- tetragonal MgSc<sub>4</sub>Al<sub>5</sub> in P4/mmm, (101) facet, d<sub>slab</sub> = 9.3 Å: SOGGA mean density of states in a window of roughly ±0.2 eV centred on E<sub>F</sub> 0.887 states/eV per atom
- SnGeTe2 in Pmc21, sheet, 2 layers: r2SCAN+rVV10 (remark: doubtful: the cells may differ in a second way, such as a distortion that only some of them made, so their differences needn't come from the stated change) cleavage energy E<sub>cl</sub> 0.55 J m-2
- half-Heusler TaCoSn in F-43m: PET-OMat-S (machine-learned potential) polycrystalline longitudinal sound velocity 4.914 km/s, v<sub>t</sub> (polycrystal) 2.651 km/s, θ<sub>D</sub> from elastic constants 338.2 K
- trigonal H<sub>2</sub>CoO<sub>2</sub> in P-3m1, sheet, 3 layers thick: r2SCAN+rVV10+SOC mean density of states in a window of roughly ±0.2 eV centred on E<sub>F</sub> 0.958 states/eV per atom, largest atomic spin magnetic moment 2.706 Bohr magnetons, maximum absolute m<sub>orb</sub> over all atomic sites 0.449 Bohr magnetons
- monoclinic CoPSe in P2<sub>1</sub>/c: r2SCAN meta-GGA a 5.785 Å, cell parameter along the b axis 5.572 Å, length of lattice vector c 5.731 Å
- NiAlNO in P4/nmm, (101) surface, 6.3 Å film: PET-OMAD-S (machine-learned potential) E<sub>surf</sub> 0.81 J m-2
- rhombohedral PtCu<sub>3</sub> in R-3m: r2SCAN+D3(BJ) mean density of states in a window of roughly ±0.4 eV centred on E<sub>F</sub> 0.336 states/eV per atom
- MnFeCo3Ni3 in Pmmm, Cu substituting for Mn, 1 in 4: DFT (PBEsol) (remark: doubtful: it relaxed to a cell whose proportions differ from the given one's by over 8%) mean density of states in a window of roughly ±0.4 eV centred on E<sub>F</sub> 1.212 states/eV per atom, spin polarization near the Fermi level -18.95 %, net spin magnetic moment per cell 41.62 Bohr magnetons, largest atomic spin magnetic moment 2.691 Bohr magnetons
- Zr2Si in I4/mcm, Nb substituting for Zr, 1 in 16: mBEEF (remark: doubtful: it includes the strain energy of another functional's geometry) substitution energy E<sub>sub</sub> 0.37 eV
- cubic MoCu<sub>3</sub>Se<sub>4</sub> in P-43m, neutral V<sub>Se</sub> defect, 32-atom cell, chemical potentials of the pure elements: HSE06 hybrid DFT (remark: doubtful: it includes the strain energy of another functional's geometry) formation energy 2.56 eV
- trigonal Ti<sub>3</sub>Mo<sub>2</sub>Si<sub>3</sub>C<sub>8</sub> in P3m1, Al<sub>Si</sub> defect (site 1 of 3), doped with 8.33% aluminum: r2SCAN meta-GGA a 3.189 Å, length of lattice vector c 21.90 Å, average distance from the impurity site to the 4 nearest atoms 2.024 Å, relative change in volume per atom 0.476 %
- cubic Fr2KAlCl6 in No. 225, Cs_K, 1 in 4: mBEEF (remark: doubtful: it includes the strain energy of another functional's geometry) substitution energy E<sub>sub</sub> 0.34 eV
- hexagonal Ti<sub>4</sub>InGeN<sub>2</sub> in P-6m2: PET-OMAD-S (machine-learned potential) frequency of the lowest Γ-point optical mode (negative values denote imaginary frequencies) 73.30 1/cm
- tetragonal Ti<sub>4</sub>MnRh<sub>3</sub> in P4/mmm: PET-OMat-S (machine-learned potential) bulk modulus B 183 GPa
- monoclinic Rh<sub>4</sub>Co in C2/m: DFT-LDA (remark: doubtful: it includes the strain energy of another functional's geometry) heat of formation 0.07 eV per atom
- CaCoPdGe2 in I-4m2: HSE06 hybrid DFT mean density of states in a window of roughly ±0.4 eV centred on E<sub>F</sub> 0.344 states/eV per atom, spin polarization near the Fermi level 1.55 %, largest atomic spin magnetic moment 1.871 Bohr magnetons